Computed values

r2SCAN+rVV10 gives the reaction Si-O + HF → Si-F + H-O of one molecule with one Si-O bond in low-density amorphous SiO$_2$ (single reaction site picked for a low TS: breaking bond 1.61 Å, first shell of attacked Si 4 O, first shell of leaving O 2 Si, angle at leaving atom 125°) (remark: barely checked against measurements; the glass is a bond-switching model; probably about 0.2 eV too low, to judge by coupled cluster on molecules; the highest of 2 saddles) an E$_{TS}$ (vs. free gas + empty glass) of 0.37 eV and an activation energy E$_a$ from the lowest-energy pre-reaction state at the bond of 0.66 eV.